Simulation summary

Q: What does TASK give for molybdenum on the silicon site near the a-SiO2/1L-MoS2 interface (within a-SiO2, 5.3 Å beyond interface 2, first shell of 4 O) (remark: one site in one model; shallow levels aren't counted)?
A: The stable charge with the Fermi level at the VBM of monolayer MoS2 is 1 e and the stable charge with the Fermi level at the CBM of monolayer MoS2 is 0.00 e.